Calculated properties

formula, space group, system, method, remark, result
oxygen vacancy in amorphous In–Zn–O (In:Zn = 2:1), -, "N = 168 atoms, sample 3", HSE06 (relaxed in HSE06) + transition-state theory with r2SCAN prefactors, a learned potential made the glass; not checked against measurements; corrected for the glass's own relaxation; a lower path may be missing, "activation energy of the defect's diffusivity (charge +2, 100 to 400 °C) 1.15 eV; log10 of the diffusivity's Arrhenius prefactor in cm²/s (charge +2, 100 to 400 °C) -0.5"
gas-phase reaction Rh(acac)(C2H4)2 + H2 → RhH(C2H4)2 + Hacac, -, acac: acetylacetonato, ωB97M-V//PBE0-D3(BJ), not checked against measurements, reaction enthalpy at 298 K 130.5 kJ/mol; Gibbs energy of reaction at 298 K and 1 bar 102 kJ/mol; Gibbs energy of reaction at 500 K and 1 bar 82 kJ/mol; Gibbs energy of reaction at 700 K and 1 bar 64 kJ/mol
InMe3 adsorbed on amorphous Si3N4 with 4.3 NH2 and 4.3 NH per nm², -, "non-dissociative adsorption, θ = 0.86 nm⁻²", r2SCAN+rVV10, "one small patch, and a learned potential made the glass; the surface is metastable, as it has a lower form; at best metastable, as a reacted form is lower in r2SCAN+rVV10", net Bader charge on the adsorbate -0.09 e; vacuum level shift on adsorption 0.76 eV
ZnO:Sn (P6₃mc) with [Sn] = 8.8×10²⁰ cm⁻³ (2.08% of Zn sites), -, "periodically doped with neutral impurities, r2SCAN cell parameters from before doping, excluding SOC", r²SCAN, not checked against measurements; the conduction band edge is ill-defined, shift on doping of the lowest level into which the conduction band edge splits -0.339 eV; spectral weight of the lowest level into which the conduction band edge splits 83 %; shift on doping of the second-lowest level into which the conduction band edge splits 1.135 eV; spectral weight of the second-lowest level into which the conduction band edge splits 16 %
TaB2, P6/mmm, "neutral B vacancy, removed B referred to the pure element", PBEsol on rescaled r2SCAN geometries, "not checked against measurements; the real crystal is probably full of vacancies, unlike this ideal one", formation energy -0.35 eV
gas-phase reaction Mo(iPrCp)2H2 → Mo(iPrCp)2H + H, -, -, a collision-limit estimate on ωB97M(2)//PBE0-D3(BJ), not checked against measurements, log10 of an upper bound on the high-pressure rate constant in s⁻¹ (200 °C) -15.1; log10 of an upper bound on the high-pressure rate constant in s⁻¹ (300 °C) -9.5; log10 of an upper bound on the high-pressure rate constant in s⁻¹ (400 °C) -5.6
one added water molecule (whole or as two hydroxyls) in amorphous In-Zn oxide (In:Zn = 1:2), -, "at a site beside a void where it rests at charge 0 as two hydroxyls, with O bonded to In at 2.12 Å, In at 2.20 Å, and O bonded to Zn at 1.99 Å, In at 2.25 Å, In at 2.33 Å", HSE06 (relaxed in HSE06), "a learned potential made the glass; not checked against measurements, and a related check on crystals missed; one site in one model", energy as two hydroxyls less that as the whole molecule -0.17 eV
polar o-HfO2 with 6.25% of the cations replaced by La and 1.56% of the O sites left vacant as compensation, -, "fully relaxed, one Hf30La2O63 SQS, uniform switching through the tetragonal P4_2/nmc structure", LDA, not checked against measurements; the tetragonal structure is distorted, "switching barrier 63.7 meV per formula unit; energy of the reversed state relative to the start, with the dopants left in place 43.4 meV per formula unit; spontaneous polarization (half the charge switched along c) 50.2 μC/cm²"